Computed values

According to DFT-r2SCAN, the (0001) surface plane of Cs₂Cu₃ZrF₁₂ (cesium copper zirconium fluoride) (space group R3̄m, #166) (Cs termination above 3 F, from the bulk band edges) has a VBM depth below vacuum of 6.07 eV.
At the DFT-HSE06 level, the (011̄2) surface plane of huntite-type YGa₃(BO₃)₄ (O termination above YBO (out of YGaB₂O₂) and O, from the bulk band edges) shows a VBM depth below vacuum of 8.29 eV.